r2SCAN+U gives CrZr2O6 (P-1) an incompressibility of 222 GPa.
HSE06 predicts that O2 Se1 Sm2 (P-3m1, trigonal) (remark: 4f levels left out) has a theoretical band gap of 3.13 eV.